Computed values

## ordered Ag3In0.5Al0.5 (#148), neutral vacant indium site, 32 atoms/cell
DFT (PBEsol) results
density of states within about 0.4 eV of the Fermi level: 0.301 states/eV per atom

## ScFe2SnO6 (#146), indium incorporated on the tin sublattice, on 1 of 4 sublattice sites
r2SCAN meta-GGA results
remark: doubtful
density of states within about 0.4 eV of the Fermi level: 0.367 states/eV per atom
net spin moment of the cell: 0.686 μB